formula  symmetry  theory  bulk modulus [GPa]
Mn2FeIr2CoAl2  P-4m2  PET-OMat-S (machine-learned potential)  197